Computed values

(001) orthorhombic W₂C surface, d_slab = 5.2 Å / GGA-PBEsol / surface energy: 3.54 J m⁻²
Mg2SSe in P3m1, Br substituting for Se (site 1 of 2), 1 in 8 / GGA-PBE / a: 4.155 Å / c: 13.59 Å / average nearest-neighbor distance at the 4-coordinate dopant site: 2.777 Å / relative change in volume per atom: 1.886 %
AlB2-type YB2 in P6/mmm, neutral H interstitial, 24-atom cell, Y-rich / GGA-PBEsol / ΔE_f: -0.09 eV
TaNbTe8 in P422 / HSE / calculated band gap: 0.00 eV
(112̄0) GeSnSSe surface in R3m, d_slab = 6.0 Å / GGA-PBEsol / CBM depth below vacuum: 4.08 eV
W₂SSe₃ in C2/m, two-dimensional structure, 2-layer / DFT-LDA / ionization energy: 5.50 eV
CsCd₄As₃ in R3̄m, neutral Cs vacancy, 32 atoms per supercell / r²SCAN / N(E) within ~0.4 eV of E_F: 0.236 states/eV per atom
WMo₃S₈ in Pmm2 / GLLB-SC / calculated maximum bandgap in the neighbourhood of the Fermi energy: 1.216 eV / calculated energy of the lowest unoccupied state relative to the highest occupied state: 1.216 eV
pyrochlore Bi2Sn2O7 in Fd-3m / GGA-PBE / volume: 14.1 Å^3/atom
W₃Pd₃Si₂Ge in P6̄ / GGA-PBEsol / N(E) within ~0.4 eV of E_F: 0.628 states/eV per atom / mixing enthalpy with respect to P6̄2m WPdGe and P6̄2m WPdSi: -0.398 meV atom⁻¹
CoAgAl₂ in P4/mmm, Pb-for-Al substitution, on 1 of 16 sublattice sites / GGA-PBEsol / N(E) within ~0.4 eV of E_F: 0.384 states/eV per atom / spin polarization ratio near the Fermi energy: -3.45 % / net spin magnetisation per cell: 4.409 μ_B / highest spin magnetic moment among all atomic sites: 0.587 μ_B
GaAl2As3 in P3m1, (11-20) surface, 8.0 Å film / HSE06@PBE / calculated min. direct gap: 2.072 eV